First-principles data

r2SCAN with independent particles and HSE06's gap, where absorption reaches 1 per μm run on hexagonal perovskite Ba5Ta4O15, on the r2SCAN structure finished: calculated optical gap = 4.98 eV [lab value: band gap = 3.9 eV (layered perovskite type, powder)]
r2SCAN with independent particles and HSE06's gap, where absorption reaches 1 per μm run on RuIn3 [P42/mnm, No. 136], on the r2SCAN structure (remark: by direct transitions alone, 0.58 eV above the indirect gap) finished: calculated optical gap = 1.15 eV
G0W0 and the Wannier-Mott model, for the lowest exciton, which may be dark or indirect run on monoclinic TlGaSe2, on the r2SCAN+rVV10 structure (remark: estimated for the indirect exciton, with the direct one at 2.35 eV, and with the binding by the Wannier–Mott model) finished: calculated optical gap = 2.24 eV [lab value: band gap = 1.93 eV]
G0W0 and the Bethe-Salpeter equation, for the lowest exciton, which may be dark or indirect run on rock-salt NaF [Fm-3m], on the r2SCAN structure finished: calculated optical gap = 10.06 eV [lab value: band gap = 11.6 eV (NaCl structure)]
G0W0 and the Bethe-Salpeter equation, for the lowest exciton, which may be dark or indirect run on CsSbSe2 [P21/c], on the r2SCAN+rVV10 structure (remark: estimated for the indirect exciton, with the direct one at 2.25 eV) finished: calculated optical gap = 2.01 eV
G0W0 and the Bethe-Salpeter equation, for the lowest exciton, which may be dark or indirect run on rhombohedral B4C, on the r2SCAN structure finished: calculated optical gap = 2.50 eV [lab value: band gap = 2.09 eV (optical measurements)]
G0W0 and the Bethe-Salpeter equation, for the lowest exciton, which may be dark or indirect run on ZnAl2O4 spinel [Fd-3m, No. 227], on the r2SCAN structure finished: calculated optical gap = 6.77 eV
r2SCAN with independent particles and HSE06's gap, where absorption reaches 1 per μm run on pseudobrookite-type MgTi2O5, on the r2SCAN structure (remark: by direct transitions alone, 0.14 eV above the indirect gap) finished: calculated optical gap = 4.62 eV [lab value: band gap = 3.4 eV (pseudobrookite)]